First-principles data

Calculations on Cr(C2H3N3)2(H2O)4³⁺ (aq) (octahedral, quartet, ligand bound by 2 ring N, protonated at ring N ×2; ligand, in any protonation state: 1,2,4-triazole) with ωB97M-V/SMD//B3LYP-D4 with no outer waters yield a Wiberg bond order from Cr to the ligand's ring N of 0.43, a lowest Wiberg bond order from Cr to water of 0.32 and a highest Wiberg bond order from Cr to water of 0.36.